We ran hybrid DFT (HSE06) on LuGaB₂O₆ [R-3, rhombohedral] (remark: doubtful: it includes the strain energy of another functional's geometry) and found that its E_f is -2.75 eV/atom.

We ran hybrid DFT (HSE06) on RbNbO₃ [R3m, rhombohedral] (at the lattice parameters of KNbO₃) and found that its elastic constant C33 is 261.1 GPa, its elastic constant C44 is 35.53 GPa, its Voigt-Reuss-Hill Poisson ratio ν_VRH is 0.350, its polycrystalline longitudinal sound velocity is 5.829 km s⁻¹, its transverse wave speed cT in a polycrystalline solid is 2.800 km s⁻¹ and its Debye temperature from elastic constants is 398.9 K.

When Ag₄IrCu₃ [C2/m, monoclinic] is calculated with SG4 (remark: doubtful: it includes the strain energy of another functional's geometry), the E_f is 0.23 eV/atom.

When V2Ta3Si4 [P21/c] is calculated with DFT (LDA) (remark: doubtful: it includes the strain energy of another functional's geometry), the E_f is -0.58 eV/atom.

When Ba₂NbSnO₆ [P4/mmm, tetragonal] is calculated with DFT (r2SCAN), the average volume per atom is 14.1 Å³/atom.

When SrSiO₃ [Pm-3m, cubic] is calculated with TASK (remark: doubtful), the hole effective mass (harmonic mean over directions) is 0.920 m0.

We ran DFT (PBEsol) on Zn5CdGeO8 [Immm] (remark: doubtful) and found that its hole effective mass (harmonic mean over directions) is 0.771 m0.

When MoMnAs [P4/nmm, tetragonal] is calculated with PET-OMat-S (machine-learned potential) (remark: not the ground state), the GH is 11.15 GPa, the modulus of elasticity (Hill average) is 32.37 GPa, the elastic constant C11 is 117.3 GPa, the elastic constant C12 is 93.15 GPa, the elastic constant C13 is 87.12 GPa and the elastic constant C33 is 276.1 GPa.

We ran SevenNet-l3i5 (machine-learned potential) on EuCo4P3 [P4/mmm] and found that its average volume per atom is 14.0 Å³/atom.

When YCrNi4 [F-43m] is calculated with DFT (LDA), the net magnetization is 0.82 μ_B/atom.

We ran DFT (r2SCAN) on Hf₂Nb₃RuN₆ [Amm2, orthorhombic] and found that its ρ is 10.27 g/cc, its ⟨dNN⟩ is 2.110 Å, its lattice constant a is 5.471 Å, its cell length b is 3.035 Å, its lattice parameter c is 15.99 Å and its ⟨d⟩ from the Ru site to its 6 NNs is 2.354 Å.

When Mn₃GaVSe₈ [R3m, rhombohedral] (biaxial ε∥ = +0.5%, (0001) plane) is calculated with DFT (PBEsol) (remark: doubtful), the lattice constant a is 7.172 Å, the lattice parameter c is 16.84 Å, the ρ is 6.090 g/cc, the ⟨dNN⟩ is 2.391 Å, the shortest Mn nearest-neighbour distance is 2.382 Å and the maximum first-shell bond length around manganese is 2.867 Å.

When ordered Mg₀.₄Hg₀.₆Te [I-4m2, tetragonal] is calculated with TASK, the CBM effective mass is 0.11 m0.

When Ce2MnRuSi2 [P-4m2] is calculated with DFT (r2SCAN), the average volume per atom is 19.2 Å³/atom.

We ran SevenNet-0 (machine-learned potential) on RuCo₂GeSi₂ [Amm2, orthorhombic] ([001] axis strained by +2%, remaining dimensions unchanged) and found that its E_strained − E_unstrained is 3.851 meV atom⁻¹ and its σ (uniaxial, tension positive) is 5.060 GPa.

When GePbC2 [P3m1] (at 4 GPa) is calculated with rev-vdW-DF2, the average volume per atom is 14.8 Å³/atom.

We ran DFT (PBEsol) on WRh2Co [Ama2] and found that its net magnetization is 0.15 μ_B/atom.

We ran DFT (PBEsol) on fluorite-type PtSn₂ [Fm-3m, cubic] (+4.5% shear, axes [110] and [001]) and found that its theoretical band gap is 0.00 eV.

When alpha-cristobalite GeO2 [P41212] is calculated with rev-vdW-DF2, the compression modulus is 28 GPa. In experiments on GeO2 (rutile, P42/mnm), the bulk modulus is 258 GPa (K' assumed 7).

We ran DFT (r2SCAN) on Ag3TeSe4 [C2/m] and found that its ρ is 7.088 g/cc, its ⟨dNN⟩ is 2.713 Å, its lattice constant a is 11.11 Å, its cell length b is 7.966 Å, its lattice parameter c is 4.063 Å and its cell angle beta (conventional cell) is 91.08 °.

When Ga2AlB2N5 [Imm2] (+3.6% shear strain between [010] and [001]) is calculated with DFT (PBEsol), the photon energy at which the absorption coefficient reaches 10 μm⁻¹ is 4.419 eV, the reflectance at 589 nm is 17.15 %, the RI at 589 nm is 2.414, the imaginary part of the refractive index at 589 nm is 0.000, the RI at 193 nm is 3.034 and the imaginary part of the refractive index at 193 nm is 0.821.

We ran hybrid DFT (HSE06) on LiCd2GaS4 [I-4] and found that its theoretical band gap is 3.03 eV.

We ran AM05 on MgScInSiO₆ [R3, rhombohedral] (at the lattice parameters of MgAlInSiO₆) and found that its CBM effective mass is 0.46 m0.

We ran HSEsol on YSeH [P-6m2, hexagonal] and found that its theoretical band gap is 2.18 eV.

We ran PET-OMat-S+D3(BJ) (machine-learned potential) on Hf2SnS2Se4 [P3m1] and found that its lowest optical phonon frequency at Γ (imaginary shown as negative) is 20.92 cm⁻¹.

When Rb₂Ag₂ZrSe₄ [C222, orthorhombic] (at p = 4 GPa) is calculated with LAK, the median optical transition energy E_med is 5.628 eV.

We ran hybrid DFT (HSE06) on Li₈ZrSnO₈ [Amm2, orthorhombic] and found that its theoretical min. direct gap is 5.085 eV.

We ran DFT (r2SCAN) on AuAg₆ [R-3m, rhombohedral] (at p = 7.5 GPa) and found that its relative volume variation is -5.749 %.

We ran HSE06+D3(BJ) on 1T-TiS₂ (uniaxially strained by +2% along [0001]) and found that its theoretical min. direct gap is 1.149 eV.

When HfTiV₂Ge₂ [Cmcm, orthorhombic] is calculated with DFT (LDA) (remark: doubtful: it includes the strain energy of another functional's geometry), the E_f is -0.62 eV/atom.

When K₂MgGeS₄ [I-42m, tetragonal] is calculated with BLYP+D3, the CBM effective mass is 0.80 m0.

We ran r2SCAN+SOC on Nb2MoIrO8 [Imm2] and found that its maximum atom-resolved spin moment is 0.807 μB and its largest magnitude of the atomic orbital moment μL is 0.018 μB.